Simulation summary

[DFT (PBEsol)] AuCuGe₂ (P3̄m1), (101̄0)-oriented surface, 13.7 Å thick: WF = 4.63 eV
[DFT (PBE)] ordered Sn₀.₅Si₀.₅O₂ (C222₁), (110)-oriented surface, 10.2 Å thick (remark: doubtful: it includes the strain energy of another functional's geometry): surface energy γ = 0.59 J m⁻²
[MACE-MPA-0 (machine-learned potential)] antiperovskite Sr3PbO (Pm-3m): GH = 33.66 GPa, Young's modulus E in the Hill approximation = 80.70 GPa, c11 = 81.30 GPa, c12 = 26.30 GPa, c44 = 38.53 GPa, ν (Hill average) = 0.199
[DFT (PBEsol)] MoGeSi (I4mm), (110)-oriented surface, 4.6 Å thick: surface energy γ = 2.10 J m⁻²